{"formula": "UO2Br2", "sg": "Cmmm", "xc": "HSE06", "computed band gap [eV]": 3.05}
{"formula": "Cu₃Ga₃Se₄S₂", "sg": "C222", "xc": "HSE06", "computed Eg (direct) [eV]": 1.54, "mass per unit volume [g cm⁻³]": 5.14}
{"formula": "GeAs₂S", "sg": "Pmmn", "xc": "an independent-particle absorption spectrum (r2SCAN+D4, shifted to HSE06's gap)", "absorption onset (α = 1 μm⁻¹) [eV]": 0.54, "ε∞ (IPA)": 11.32, "independent-particle birefringence Δn in the long-wavelength limit": 0.790, "static refractive index in the independent-particle approximation": 3.36, "computed absorption onset relative to the band gap [eV]": 0.03}
{"formula": "alpha-lithium aluminum oxide", "case": "gap: G0W0", "xc": "the Bethe-Salpeter equation (on r2SCAN's bands, from G0W0's gap)", "computed lowest dipole-allowed excitonic transition energy (using the G_0W_0 gap) [eV]": 9.48}
{"formula": "Pb₃TiO₆", "sg": "Pm", "xc": "r2SCAN", "mean atomic volume [Å³ per atom]": 14.9}
{"formula": "RhSn2", "sg": "Cmce", "xc": "r2SCAN", "√⟨v_F²⟩ [10⁵ m/s]": 6.22}
{"formula": "Sr₃Ag₂Te₂", "sg": "R3̄m", "xc": "r2SCAN", "mean atomic volume [Å³ per atom]": 33.1}
{"formula": "CsSi4(SeH)3Se7", "sg": "R3", "xc": "r2SCAN+rVV10", "magnetization M [Bohr magnetons per atom]": 0.00}
{"formula": "Li₂PdTe", "sg": "F4̄3m", "xc": "r2SCAN+rVV10", "mass per unit volume [g cm⁻³]": 6.25, "decomposition energy ΔEd (compound minus competing phases) [meV/atom]": 142, "cohesive energy Ec [eV/atom]": 3.30}
{"formula": "NaCuSb", "sg": "F-43m", "xc": "r2SCAN", "mass per unit volume [g cm⁻³]": 5.46, "decomposition energy ΔEd (compound minus competing phases) [meV/atom]": 161, "cohesive energy Ec [eV/atom]": 2.65, "density of states at the Fermi level [per eV per atom]": 0.51}
{"formula": "CdI2", "sg": "R-3m", "experiment": "CdI2 (phase not stated): electronic permittivity = 4.3 (along c, infrared reflectivity)", "xc": "r2SCAN", "optical permittivity ε_opt": 4.84}
{"formula": "K₂ReNCl₄", "sg": "P4mm", "xc": "rev-vdW-DF2", "ΔEf [eV/atom]": -1.30}
{"formula": "AuTe₂Cl", "sg": "Cmcm", "xc": "r2SCAN+rVV10", "mass per unit volume [g cm⁻³]": 7.48, "decomposition energy ΔEd (compound minus competing phases) [meV/atom]": 46, "cohesive energy Ec [eV/atom]": 2.84}
{"formula": "FeSc₂Te₂", "sg": "I4̄2d", "xc": "r2SCAN", "ΔEf [eV/atom]": -0.79}
{"formula": "Y₄PdAg₃", "sg": "Im3̄m", "xc": "r2SCAN", "ΔEf [eV/atom]": -0.45}
{"formula": "AgSeF₅", "sg": "Fmm2", "xc": "rev-vdW-DF2", "mean atomic volume [Å³ per atom]": 18.3}
{"formula": "zinc peroxide", "sg": "Pa3̄", "xc": "r2SCAN", "electron density-of-states effective mass [m_e]": 10.31, "effective electron mass mn* in the direction of lowest mass [m_e]": 1.95, "electron effective mass in the heaviest direction [m_e]": 1.95, "energy separation to the next conduction band at the CBM [eV]": 0.95, "hole density-of-states effective mass [m_e]": 2.76, "minimum eigenvalue of the hole effective-mass tensor [m_e]": 1.24}
{"formula": "Ni3Be2Si4", "sg": "P-3m1", "xc": "r2SCAN, from the Fermi surface", "average unscreened plasma frequency [eV]": 7.20}
{"formula": "Tl₂PtSiSe₄", "sg": "I4/mcm", "xc": "r2SCAN+rVV10", "electron density-of-states effective mass [m_e]": 1.212, "effective electron mass mn* in the direction of lowest mass [m_e]": 0.189, "electron effective mass in the heaviest direction [m_e]": 0.973, "energy separation to the next conduction band at the CBM [eV]": 0.62, "hole density-of-states effective mass [m_e]": 0.488, "minimum eigenvalue of the hole effective-mass tensor [m_e]": 0.358}
{"formula": "KLi₄Sb₄", "sg": "Immm", "xc": "r2SCAN+rVV10", "ΔEf [eV/atom]": -0.48}
{"formula": "LiBiF₄", "sg": "I4₁/a", "case": "temperature: 300", "xc": "Boltzmann equation in PET-MAD, on a structure that the potential relaxed and DFT didn't", "wave-like tunneling fraction of κL at 300 K from the Boltzmann transport equation with a machine learning potential [%]": 27, "proportion of heat-carrying phonon scattering due to 4-phonon interactions at 300 K (Peierls-Boltzmann equation, machine-learning force field) [%]": 14, "MFP below which phonons contribute 50% of κ_lat at 300 K (ML potential, BTE) [nm]": 14.2}
{"formula": "Tl₄TiS₄", "sg": "P2₁/c", "xc": "r2SCAN+rVV10", "magnetization M [Bohr magnetons per atom]": 0.00}
{"formula": "Na₂Ca₅I₁₂", "sg": "C2/m", "xc": "r2SCAN", "decomposition energy ΔEd (compound minus competing phases) [meV/atom]": 11, "cohesive energy Ec [eV/atom]": 3.23}
{"formula": "Cs2AgPdBr5", "sg": "P4/mmm", "case": "element: Cs", "xc": "PET-OMAD, harmonic (on a structure that the potential relaxed and DFT didn't)", "lowest Γ-point optical phonon frequency from a machine-learned potential (negative if imaginary) [cm⁻¹]": 34, "MLIP highest zone-center phonon frequency without the non-analytical correction [cm⁻¹]": 240, "lowest vibrational wavenumber among modes that double the unit cell (machine-learned force field, negative when imaginary) [cm⁻¹]": 22, "largest imaginary phonon frequency from a machine-learning potential (given as negative, 0 if none) [cm⁻¹]": 0, "highest phonon wavenumber calculated with a machine-learning force field [cm⁻¹]": 244, "first moment of the normalised phonon DOS from a machine-learned potential [cm⁻¹]": 84}